Simulation summary

| crystal | symmetry | system | theory | remark | result |
|---|---|---|---|---|---|
| Ru(0001) (clean surface) | - | (1-ethyl-1,4-cyclohexadiene)(ethylbenzene)ruthenium adsorbed on a full inhibitor layer of bis(dimethylamino)dimethylsilane (bound by SiMe2(NMe2)2 → SiC6H17N2* + ½ H2; 1.9 per nm²), less one molecule per cell,, in-plane cell area 1.57 nm² | rev-vdW-DF2//r2SCAN+rVV10 | not checked against measurements | molecular adsorption energy (negative if bound) -1.20 eV |
| TiN(111) with a complete NH monolayer at the would-be N positions | - | surface N atom (bonded to H and 3 Ti, and to Hf of the adsorbate; 0.1 Å above the adsorbate-free surface's top heavy atom; one of 2 alike) beside the adsorbed product of the step N-H* + HfCl4 → N-HfCl3* + HCl, at a coverage of 1.08/nm² | r2SCAN ΔSCF on r2SCAN+rVV10 geometries | its lab check passed, but had no case like this; an idealized termination; the product may have lower forms | N 1s core-level binding energy relative to EF (calibrated against one experimental peak) 397.05 eV; ΔBE(N 1s) vs. the substrate peak -0.17 eV; initial-state term of ΔEB(N 1s) relative to the substrate line -0.72 eV; N 1s XPS shift due to final-state effects, measured from the substrate's own peak 0.55 eV |
| Pt | Fm-3m | cleavage on the (110) plane, cut between atomic planes 1.39 Å apart | r2SCAN meta-GGA | a lower, probably false magnetic state was set aside | cleavage stress σ at an opening of 0.15 Å (unrelaxed) 15.4 GPa; cleavage stress σ at an opening of 0.3 Å (unrelaxed) 23.3 GPa; cleavage stress σ at an opening of 0.45 Å (unrelaxed) 26.8 GPa; cleavage stress σ at an opening of 0.6 Å (unrelaxed) 27.7 GPa; cleavage stress σ at an opening of 0.8 Å (unrelaxed) 26.6 GPa; cleavage stress σ at an opening of 1.05 Å (unrelaxed) 23.2 GPa |
| 180° wall between polar domains on the (112̄0) plane of wurtzite Al₀.₇₅₀Ga₀.₂₅₀N | - | {11-20} inversion domain boundary, 240 sites, one random draw of the alloy disorder | r2SCAN+rVV10 | - | lattice parameter a of a single domain 3.121 angstrom; single-domain lattice parameter c 5.030 angstrom |
| amorphous In-Ga-Zn-O (In:Ga:Zn = 4:2:3) | - | O atom (bonded to 1 In, 1 Ga and 1 Zn; 2.60 Å from the defect) at interstitial H (charge -1; as H on metal; nearest metals In at 1.9 Å, Ga at 2.0 Å, Ga at 2.1 Å, Ga at 2.8 Å and Zn at 3.4 Å) | r2SCAN meta-GGA | not checked against measurements; a learned potential made the glass; usually not the lowest form at this charge; without the cell's charged background, about 0.2 eV higher per unit of positive charge; with the core hole its sign may differ | O 1s binding energy shift without final-state effects, relative to the O average in the defect-free film 0.04 eV; defect-induced initial-state shift in the O 1s binding energy of the same atom -0.10 eV |
| amorphous Si₃N₄ with surface densities of 4.3 NH₂ and 4.3 NH per nm² | - | reaction N-H* + Ru(tmm)(CO)3 → N-Ru(CO)3(tmm·H)* (Ru(tmm)(CO)3 = tricarbonyl(trimethylenemethane)ruthenium) at a full inhibitor layer of hexafluoroacetylacetone (enol) (bound by Hhfac + NH2* → C5HO2F6* + NH3; 1.7 per nm²), less one molecule per cell,, in-plane cell area 1.16 nm² | rev-vdW-DF2//r2SCAN+rVV10 | not checked against measurements; its edge-sharing tetrahedra may be unusually reactive; one patch of a glass that a learned potential made; the slab has a lower form | apparent barrier (transition state vs. separated reactants) 0.41 eV; activation barrier from the adsorbed state 1.07 eV; shift of the transition-state energy by the inhibitor, inhibited less uninhibited surface, each at its best site 0.02 eV; ΔE_rxn (separated reactants → adsorbed products) -0.27 eV |
| gas-phase reaction RuOF3 → RuF3 + O | - | - | r2SCAN+rVV10//PBE0-D3(BJ) | not checked against measurements | ΔHr(T = 298 K) 439.3 kJ mol⁻¹ |
| O vacancy with extra NH, near the a-HfO₂/a-In₂O₃ interface | - | 0.6 angstroms inside the In₂O₃ (amorphous) from interface 1 | HSE06 hybrid DFT | one site in one model; this method missed its lab check | isotropic 17O hyperfine parameter at the most spin-polarized atom in charge state +1 -48.9 MHz |
| gaseous Nb(NtBu)H2⁻ | - | triplet, anion of: (tert-butylimido)dihydridoniobium | ωB97X-D3(BJ) | - | niobium–nitrogen distance 1.789 angstrom; Nb–H distance (center to ligand) 1.904 angstrom; ∠H–Nb–H 125 deg; smallest angle between Nb–H and Nb–N bonds at the same Nb atom 117 deg; max. bond angle H-Nb-N 118 deg |
| the aqueous cleavage of the Si-Ge bond of SiH2(GeH3)-GeH3 (a cluster model of SiGe) by HF with acetic acid | - | 3 further explicit waters, etchant at 1 mol/L, its parts already together, associative path | ωB97M-V/SMD//B3LYP-D4 | this method missed its lab check; ωB97M-V's barriers for Ge and SiGe are far above those from measured etch rates | gas-phase electronic energy term in the Gibbs free energy barrier ΔG‡ at 25 °C 72.4 kJ mol⁻¹; continuum solvation contribution to the Gibbs energy of activation at 25 °C -41.0 kJ mol⁻¹; zero-point energy contribution to the Gibbs free energy of activation at 25 °C 5.2 kJ mol⁻¹; thermal enthalpy contribution to the Gibbs free energy of activation at 25 °C 2.1 kJ mol⁻¹; -TΔS term in the Gibbs free energy barrier at 25 °C 51.1 kJ mol⁻¹ |
| a single Mo adatom at a close-packed step, with In in every second site of its edge, of Mo(110) | - | - | transition-state theory on PBEsol with r2SCAN+rVV10's prefactor | the same calculation in r2SCAN+rVV10 missed its lab check on barriers; the adatom is metastable, as it's lower once it enters or rearranges the surface; the added element's arrangement is assumed | jump rate per path parallel to the step at its foot, 25 °C 0.0030 s⁻¹; jump rate per path parallel to the step at its foot, 100 °C 2.8 s⁻¹; jump rate per path parallel to the step at its foot, 250 °C 7000 s⁻¹; jump rate per path parallel to the step at its foot, 400 °C 530000 s⁻¹ |
| cubic MgO | Fm3̄m | primary knock-on magnesium atom, coordination 6 O, 184-atom box, 0 K, recoil angle ≈3° to [111] and 52° to a PKA-to-neighbor bond vector, impact parameter b = 0.2 Å for O 3.6 Å ahead | r2SCAN molecular dynamics | - | peak kinetic energy of any non-PKA atom (35.7 eV recoil) 14.4 eV; peak kinetic energy of any non-PKA atom (42.8 eV recoil) 20.0 eV; peak kinetic energy of any non-PKA atom (51.4 eV recoil) 27.0 eV; peak kinetic energy of any non-PKA atom (61.6 eV recoil) 35.5 eV; peak kinetic energy of any non-PKA atom (67.5 eV recoil) 40.5 eV; peak kinetic energy of any non-PKA atom (74 eV recoil) 46.0 eV |
| gaseous c-C3F6O | - | name: hexafluoropropylene oxide | ωB97M-V//ωB97X-D3(BJ) | not checked against measurements | adiabatic ionization energy (AIE) including structural rearrangement of the cation 10.68 eV; adiabatic EA with rearrangement of the anion 1.76 eV |
| the gas-phase reaction SiBr(CH3)3 → Si(CH3)3 + Br | - | - | a collision-limit estimate on ωB97M-V//PBE0-D3(BJ) with Lindemann falloff | not checked against measurements | log10 of the upper limit to the rate constant in s⁻¹ at 300 °C in 100 Pa of N₂ -21.4 |
| gaseous La(OMe)2 | - | name: dimethoxolanthanum | ωB97M-V//ωB97X-D3(BJ) | not checked against measurements | vertical IE 4.88 eV; adiabatic ionization energy (AIE) 4.71 eV; E(neutral) − E(anion) with both at the neutral equilibrium geometry 0.62 eV; adiabatic electron affinity Eea 0.63 eV; anion vertical electron detachment energy (VEDE) 0.69 eV |
| amorphous In-Ga-Zn-O (In:Ga:Zn = 1:3:6) | - | O atom (bonded to 1 Ga and 3 Zn at 1.84 to 2.11 Å), pristine, quenched model 4 | HSE06 on r2SCAN geometries | such values missed their lab check; a learned potential made the glass | electric quadrupole coupling constant C_Q of the O-17 nucleus -3.62 MHz |